DFT results

| Compound | System | Method | Remark | Result |
|---|---|---|---|---|
| Si vacancy with added 3 H near the interface of HfO2/SiO2 on Si(001) | depth 3.0 Å in the Si, upper (001) face against SiO₂, interface 1 | HSE06 | one site in one model; this method missed its lab check | isotropic 29Si hyperfine splitting constant of the atom bearing the most spin density, in the 0 charge state -279.4 MHz |
| H-decorated V_Si near the Si₃N₄/Si(001) interface | 3.8 Å from interface 1 on the Si side | HSE06 | one site in one model; this method missed its lab check | isotropic 29Si hyperfine splitting constant of the atom bearing the most spin density, in the 0 charge state -290.4 MHz |
| nitrogen substituting for silicon with added hydrogen close to the interface between HfO₂ and Si(001) | in the silicon layer, 8.2 Å away from interface 2 with HfO₂, bottom (001) face | HSE06 | one site in one model; this method missed its lab check | isotropic 29Si hyperfine splitting constant of the atom bearing the most spin density, in the +1 charge state -96.4 MHz |
| interstitial Si near the interface of SiO2 on Si(001) (model 3) | 1.0 Å inside a-SiO₂ from interface 1, coordinated by 3 O (q = +2) or by 1 H and 3 Si (q = 0) | HSE06 | one site in one model; the defect moves or rebonds away from this site; this method missed its lab check | isotropic 29Si hyperfine splitting constant of the atom bearing the most spin density, in the +1 charge state -534.4 MHz |